DFT results

reaction Rh(acac)3(g) + 18 HCOOH(g) → Rh(s) + 33 CO(g) + 39/2 H2(g) + 9 H2O(g), acac: acetylacetonate | ωB97M-V with measured sublimation enthalpies (remark: this method missed its lab check) | ΔH_rxn(298 K): 23.04 eV
reaction Mo(N(CH3)2)4(g) + 4 O2(g) → Mo(s) + 8 CO(g) + 12 H2(g) + 2 N2(g) | CCSD(T) with measured sublimation enthalpies | ΔH_rxn(298 K): -10.81 eV
reaction Ru(C6H6)(chd)(g) + 12 O2(g) → Ru(s) + 12 CO2(g) + 7 H2(g), chd: 1,3-cyclohexadiene | ωB97M-V with measured sublimation enthalpies (remark: this method missed its lab check) | ΔH_rxn(298 K): -50.71 eV
reaction IrF6(g) + (CH3)2NNH2(g) → Ir(s) + 2 HCN(g) + 6 HF(g) | ωB97M-V with measured sublimation enthalpies (remark: this method missed its lab check) | ΔH_rxn(298 K): -5.27 eV